Simulation summary

1. Pb9O4Br10 (space group P4/n): r²SCAN+rVV10 shifted to the HSE06 gap refractive index at long wavelengths 2.30, electronic permittivity 5.31, refractive index at 589 nm 2.42, birefringence at long wavelengths 0.055, birefringence at 589 nm 0.072, Abbe number 15
2. BaYGa₃O₇ (space group Cmm2, orthorhombic): r²SCAN shifted to the HSE06 gap refractive index at long wavelengths 1.80, electronic permittivity 3.25, refractive index at 589 nm 1.83, birefringence at long wavelengths 0.031, birefringence at 589 nm 0.032, Abbe number 44
3. NaCaCeF₆ (space group P3, trigonal): r²SCAN+U shifted to the HSE06 gap refractive index at long wavelengths 1.49, electronic permittivity 2.22, refractive index at 589 nm 1.50, birefringence at long wavelengths 0.010, birefringence at 589 nm 0.011, Abbe number 110
4. Rb₂NaTlBr₄ (space group P2/m, monoclinic): r²SCAN+rVV10 shifted to the HSE06 gap refractive index at long wavelengths 1.77, electronic permittivity 3.14, refractive index at 589 nm 1.81, birefringence at long wavelengths 0.024, birefringence at 589 nm 0.027, Abbe number 25